DFT results

1. rutile titanium(IV) oxide in P4_2/mnm, silver atom occupying a titanium lattice site (Ag_Ti), charge 0, spin 1/2, about D2h symmetry: DD-PBE0 on HSE06 geometries (remark: this charge is never the stable one) net spin on all the Ag atoms 0.38 electrons, net spin on all the O atoms 0.53 electrons, net spin on all the Ti atoms 0.10 electrons
2. HfZrO4 in Pc, Ag on Hf's site, polar orthorhombic phase, Hf and Zr in alternate (001) planes, charge 0, spin 1/2, about C1 symmetry: HSE06 net spin on all the Ag atoms 0.04 electrons, net spin on all the Hf atoms -0.01 electrons, net spin on all the O atoms 0.99 electrons, net spin on all the Zr atoms -0.02 electrons
3. argutite (germanium oxide), silver atom occupying a germanium lattice site (Ag_Ge), -1 charge state, total spin 1, close to D2h: r²SCAN on HSE06 geometries net spin on all the Ag atoms 0.90 electrons, net spin on all the Ge atoms 0.02 electrons, net spin on all the O atoms 1.09 electrons